CdHg₆S₇ in R3m by SevenNet-0 (machine-learned potential) -> isotropic shear modulus μ (Hill approximation) 8.51 GPa, E_VRH 24.03 GPa, elastic tensor component C11 60.81 GPa, elastic tensor component C12 39.63 GPa, elastic tensor component C13 35.21 GPa, elastic tensor component C33 68.49 GPa
V₄GePN₂ in P6̄m2 by PET-OMat-S (machine-learned potential) -> isotropic shear modulus μ (Hill approximation) 96.13 GPa, E_VRH 246.4 GPa, elastic tensor component C11 284.4 GPa, elastic tensor component C12 122.7 GPa, elastic tensor component C13 139.5 GPa, elastic tensor component C33 326.3 GPa
Ba₃Cr₂S₆ in I4/mmm by DFT (PBEsol) -> elastic tensor component C13 29.42 GPa, elastic tensor component C33 98.91 GPa, elastic tensor component C44 19.34 GPa, maximum local spin moment 2.564 Bohr magnetons, Poisson's ratio (Voigt–Reuss–Hill average) 0.289, isotropic aggregate VP 4.615 km s⁻¹
Ti2V3Pd in R-3m, on the lattice of Ti2V3Ni by DFT (PBEsol) -> DOS within ~0.2 eV of EF 0.843 states/eV per atom
HfCo₂Cu in P4/mmm by hybrid DFT (HSE06) (remark: doubtful: it includes the strain energy of another functional's geometry) -> formation energy -0.05 eV/atom
K₄ZnSb₂ in R3̄m by DFT (PBEsol) -> average volume per atom 41.7 Å³ per atom
CuAuSn in I4mm by DFT (r2SCAN) -> formation energy 0.04 eV/atom
Au₄BC in P4/mmm by vdW-DF-cx -> average volume per atom 14.8 Å³ per atom
BaCaAu₂P₂ in P3̄m1 by HISS -> average volume per atom 23.0 Å³ per atom
Hg₂InAlBr₄ in P1, keeping the Hg₂InAlCl₄ lattice by DFT (PBEsol) (remark: without LO-TO splitting) -> highest Γ-point phonon frequency 405 cm⁻¹
ZrMoS2Te2 in P3m1 by SCAN+rVV10 -> DOS within ~0.2 eV of EF 0.338 states/eV per atom
ScHgGaAl in Pmmm by DFT (LDA) -> lowest zone-centre optic mode frequency (negative when imaginary) 79.73 cm⁻¹
WInAl2 in I4/mmm by DFT (r2SCAN) -> calculated electronic band gap 0.00 eV
ScTi₃Sb₂P₂ in P3m1 by MS-B86bl -> formation energy -0.99 eV/atom
MoV₂S₄Se₂ in P3̄m1 by r2SCAN+rVV10 (remark: doubtful) -> bulk elastic modulus 43 GPa
InGa₂Te₂ in R3m by DFT (r2SCAN) -> lowest zone-centre optic mode frequency (negative when imaginary) 57.54 cm⁻¹
CdZn₂S₃ in Cc, external pressure of 2 GPa by DD-r2SCANH -> calculated smallest direct gap 3.459 eV
Ba₅Ta₄O₁₅ in P3̄m1 by DFT (LDA) -> calculated smallest direct gap 3.070 eV
MgRuAl in Pmmm by PET-OMat-S (machine-learned potential) -> average volume per atom 18.5 Å³ per atom
Pb₃Ge₅ in Pmm2 by SevenNet-l3i5 (machine-learned potential) -> average volume per atom 30.4 Å³ per atom
KBaHgBi in F-43m by WC -> directionally averaged hole effective mass (harmonic mean) 0.395 m_0
MoPdGe in P-62m by MACE-MPA-0 (machine-learned potential) (remark: doubtful: it relaxed to a cell whose proportions differ from the given one's by over 8%) -> isotropic shear modulus μ (Hill approximation) 65.07 GPa, E_VRH 176.2 GPa, elastic tensor component C11 290.3 GPa, elastic tensor component C12 152.6 GPa, elastic tensor component C13 183.1 GPa, elastic tensor component C33 207.8 GPa
LaNiAuGa in R3m by hybrid DFT (HSE06) -> lowest zone-centre optic mode frequency (negative when imaginary) 87.98 cm⁻¹
Hf₂PdSb₃ in P4̄m2 by DFT (PBEsol) -> electron-phonon resistivity at 300 K 41.1 micro-ohm cm